Computed values

Crystal  Space group  System  Functional  Result
Co4Ag2AlSn  P4/mmm, No. 123  1/1 superlattice  MS0  DOS near EF (about ±0.4 eV) 0.491 states/eV per atom; spin polarization P close to the Fermi level -29.53 %; max. atomic spin moment ms 1.552 μB
Ta2RhAuCo2Cd2  P-4m2, No. 115  1/1 superlattice  PBEsol+DMFT  largest lasting magnetic moment of any d shell in the paramagnetic regime 0.629 μB; largest instantaneous d-shell moment m_inst 1.503 μB; quasiparticle mass renormalization 1.636